compound	symmetry	system	theory	D(E) averaged from about 0.2 eV below to about 0.2 eV above EF [states/eV per atom]
(110) YAuAgIn surface	F-43m	9.7 Å film	DFT-LDA	0.582